When NaLi5Br2I4 in Cmmm is calculated with r2SCAN meta-GGA, the Li–neighbour distance averaged over the 6 closest atoms is 2.976 Å.

We ran r2SCAN meta-GGA on NaLiLaScTe4 in P2/m and found that its Li–neighbour distance averaged over the 6 closest atoms is 3.049 Å and its Na–neighbour distance averaged over the 6 closest atoms is 3.263 Å.